Within harmonic transition-state theory on RPBE//rev-vdW-DF2, the reaction Ti(CH3)2Cp2* → Ti(CH2)(CH3)Cp2* + H* on Si-terminated C54-TiSi2(111) precovered with 17.6 Ti per nm² (1.82 nm² cell) (remark: the program warned about an electronic state; it may split as it lands; may be too fast, as any rise to the separated fragments isn't counted) is found to have a decadic logarithm of the forward rate coefficient in s⁻¹ at 200 °C of 10.4, a decadic logarithm of the forward rate coefficient in s⁻¹ at 300 °C of 10.8 and a decadic logarithm of the forward rate coefficient in s⁻¹ at 400 °C of 11.1.

A recoiling O atom in HfO2 (monoclinic baddeleyite structure, axes a < b < c, β = 99°, bonded to 3 Hf, 192-atom cell at 0 K, kicked about 3° off [001], 69° from pointing at a bonded neighbour, on a line that passes 1.0 Å from the O atom 2.6 Å ahead, one trajectory after a recoil of 24.8 eV) was studied in PBEsol on r2SCAN geometries (remark: not checked against measurements), where its stored energy of the relaxed damage equals 4.89 eV.

Within r2SCAN+rVV10, the band of the antisymmetric C-H stretch of CH3 bonded to Ge (2 modes per cell) at the reacting site before the step CH3* + H* → CH4(g) (at two bonded surface atoms (Ge-CH3 and Ge-H)) on Si(110) covered with hydrogen except at the reacting site (1.3 nm² cell) is found to have a harmonic vibrational frequency (intensity-weighted average) of 3135 cm^-1, an anharmonic frequency (Morse estimate) of 3007 cm^-1 and a harmonic vibrational frequency upon H-to-D isotopic substitution of 2322 cm^-1.

the reaction SiHCl3* → SiHCl2* + Cl* on Si-terminated TaSi2(10-12) precovered with 7.9 CH3 per nm² (1.53 nm² cell) was studied in rev-vdW-DF2 (remark: this method missed its lab check on clean surfaces' barriers; the surface itself rearranges; the layer has a lower arrangement that the search missed; the barrier may be too high, as the path starts above the reactants' lowest state; the layer rearranges into a higher form than its reference, and a lower one may exist; the barrier may be too low, as DFT didn't follow the whole path), where its activation energy (E_a) relative to the adsorbed reactant state equals 1.87 eV.